a film of Pt(110) on ZrOS(110) was studied in r2SCAN+rVV10 (remark: this method failed a lab check: work of separation), where its ideal work of separation (W_sep) equals 2.04 J m-2.
Within r2SCAN+rVV10, Fm-3m HfN(100) on R-3m CuAlO2(01-12) (remark: this method failed a lab check: work of separation) is found to have an ideal work of separation (W_sep) of 1.22 J m-2.
a film of K(110) on KO(110) was studied in r2SCAN+rVV10 (remark: this method failed a lab check: work of separation), where its ideal work of separation (W_sep) equals 0.384 J m-2.
P63/mmc InSe(0001) on Pm-3m TlBr(110) was studied in r2SCAN+rVV10, where its ideal work of separation (W_sep) equals 0.259 J m-2, its minimum interfacial distance equals 3.49 Å and its interfacial dipole shift equals -0.107 eV.
a film of tetragonal GeO₂(101) on MgTiO₃(0001) was studied in r2SCAN+rVV10, where its ideal work of separation (W_sep) equals 0.877 J m-2, its minimum interfacial distance equals 2.05 Å and its interfacial dipole shift equals -0.163 eV.
Within r2SCAN+rVV10, a film of WN(10-10) on tetragonal PbTiO₃(100) (remark: this method failed a lab check: work of separation) is found to have an ideal work of separation (W_sep) of 1.33 J m-2.
a film of CuGaS₂(110) on TiNiSn(110) was studied in r2SCAN+rVV10, where its ideal work of separation (W_sep) equals 1.80 J m-2, its minimum interfacial distance equals 2.23 Å and its interfacial dipole shift equals 0.547 eV.
R-3 CrGeTe3(0001) on P63/mmc MoSe2(0001) was studied in r2SCAN+rVV10, where its ideal work of separation (W_sep) equals 0.307 J m-2, its minimum interfacial distance equals 3.79 Å and its interfacial dipole shift equals -0.0835 eV.